DFT results

Calculations on InMnLa3S7 (space group P6_3) with DFT-r2SCAN yield a max. atomic-sphere spin moment ms of 4.26 μ_B, an average spin splitting within 1 eV below the valence band maximum of 0.012 eV, an average spin splitting in the lowest 1 eV of unoccupied states of 0.006 eV and an energy of the lowest competing magnetic order relative to the lowest altermagnetic order of 0.0 meV per magnetic atom.

Calculations on ZnCa2As2 (space group Cmc2_1) with DFT-r2SCAN yield a splitting of the top two valence bands of 0.00 eV.

With DFT-r2SCAN, we obtain for CaLa9Y2 (space group P4/mmm) a rigidity modulus of 19.4 GPa, an E-modulus of 46.2 GPa, a Poisson's coefficient ν of 0.19, a density ρ of 5.28 g/cm^3, a bulk modulus (K) of 25.2 GPa and a Ranganathan–Ostoja-Starzewski anisotropy index of 0.76.

Calculations on ULa2Tl3Se6 (space group C2/m) with r2SCAN+rVV10 yield an absolute value of the spin moment μS at the U site (SOC included) of 2.48 μ_B.

Calculations on CuNaSe2 (space group Pnnm) with r2SCAN + SOC yield a r2SCAN Eg w/ SOC of 0.60 eV.

Calculations on LiN2H6Br (space group C2/c) with r2SCAN+rVV10 shifted to the HSE06 gap yield a refractive index extrapolated to infinite wavelength of 1.56, a high-frequency dielectric constant of 2.43, a refractive index n (λ = 589 nm) of 1.58, a Δn (long-wavelength limit) of 0.027, a birefringence (λ = 589 nm) of 0.029 and a Vd of 42.

With DFT-HSE06, we obtain for Sc4SeBr6 (space group Pbam) a calculated bandgap energy of 0.00 eV.

With DFT-r2SCAN, we obtain for Zn2CuLa2 (space group C2/m) a nearest-neighbour Zn–Zn distance of 2.49 Å, a shortest Cu–Zn bond length of 2.51 Å, a shortest La–Cu bond length of 3.02 Å and a shortest La–Zn bond length of 3.02 Å.

With r2SCAN+U+rVV10, we obtain for MoCaLi2Cl8 (space group P-1) an average spin moment ms per Mo site including the moments it induces of 2 μ_B.

Calculations on PbYb2 (space group P6_3/mmc) with DFT-r2SCAN yield a Re(ε) at 633 nm of 11 and an imaginary dielectric function ε2(633 nm) of 21.

Calculations on Ga4Pd4Sr3 (space group I-43m) with DFT-r2SCAN yield an average Bader charge of Sr of 1.37 e, an average Bader charge of Pd of -0.94 e and an average Bader charge of Ga of -0.09 e.

Calculations on half-Heusler NiYSb with DFT-r2SCAN yield an average Bader charge of Y of 1.63 e, an average Bader charge of Ni of -0.76 e and an average Bader charge of Sb of -0.87 e.

With DFT-r2SCAN, we obtain for Ga2La4O (space group I4/mmm) a reflectivity (450 nm) of 50 %, a reflectivity (550 nm) of 51 %, a reflectivity (633 nm) of 52 % and a reflectivity (650 nm) of 51 %.

Calculations on Ca3Pt8As (space group R3m) with DFT-r2SCAN yield a wavelength of the dip in reflectivity of 580 nm and a dip reflectivity R_dip of 53 %.

With DFT-r2SCAN, we obtain for double perovskite RuLa2LiO6 a mean Bader basin volume V_Bader of Li of 2.9 Å^3, a mean Bader basin volume V_Bader of La of 17.6 Å^3, a mean Bader basin volume V_Bader of Ru of 9.5 Å^3 and a mean Bader basin volume V_Bader of O of 12.5 Å^3.

Calculations on tetragonal lithium indate with DFT-r2SCAN yield an elastic modulus c11 of 230 GPa, an elastic modulus c12 of 129 GPa, an elastic modulus c13 of 76.0 GPa, an elastic modulus c33 of 95.4 GPa, an elastic modulus c44 of 76.7 GPa and an elastic modulus c66 of 91.5 GPa.

With DFT-r2SCAN, we obtain for Ga4ZnNi5 (space group P4/mmm) a Re(ε) at 633 nm of -1.6 and an imaginary dielectric function ε2(633 nm) of 9.1.

Calculations on AgBa2Te4 (space group P-4m2) with r2SCAN+rVV10 yield a plasma energy of 4.34 eV, an RMS Fermi velocity of 7.76 ×10⁵ m/s, a ρ0λ product of 27.8 ×10⁻¹⁶ Ω m², a lowest plasma frequency ωp of 0.53 eV, a largest principal plasma frequency of 5.30 eV and a ρλ along the most favorable axis of 19.1 ×10⁻¹⁶ Ω m².

Calculations on GeTe2F12 (space group Pnnm) with DFT-r2SCAN yield a rigidity modulus of 5.5 GPa, an E-modulus of 15.2 GPa, a Poisson's coefficient ν of 0.38, a density ρ of 3.77 g/cm^3, a bulk modulus (K) of 14.3 GPa and a Ranganathan–Ostoja-Starzewski anisotropy index of 5.1.

With r2SCAN+U shifted to the HSE06 gap, we obtain for VK3F6 (space group C2/m) a refractive index extrapolated to infinite wavelength of 1.42, a high-frequency dielectric constant of 2.03, a refractive index n (λ = 589 nm) of 1.43, a Δn (long-wavelength limit) of 0.004, a birefringence (λ = 589 nm) of 0.004 and a Vd of 85.

Calculations on YCo3Al2 (space group P6/mmm) with DFT-r2SCAN yield an imaginary dielectric function ε2 (interband only) at 0.5 eV of 89, an imaginary dielectric function ε2 (interband only) at 0.75 eV of 67, an imaginary dielectric function ε2 (interband only) at 1 eV of 37, an imaginary dielectric function ε2 (interband only) at 1.25 eV of 26, an imaginary dielectric function ε2 (interband only) at 1.5 eV of 18 and an imaginary dielectric function ε2 (interband only) at 2 eV of 17.

Calculations on Be5Ir (space group F-43m) with DFT-r2SCAN yield an E_form of -0.43 eV atom⁻¹.

Calculations on Sn2ZnNa2S6 (space group Fdd2) with r2SCAN+rVV10 yield a bulk modulus K of 28 GPa.

With r2SCAN+U, we obtain for Cr2CoCeO8 (space group Cm) a per-atom electron population of the occupied Cr(3d) states of 3.9, an occupied Cr 3d band center relative to the valence band maximum of -5.68 eV, a per-atom electron population of the occupied O(2p) states of 4.7 and an occupied O 2p band center relative to the valence band maximum of -4.58 eV.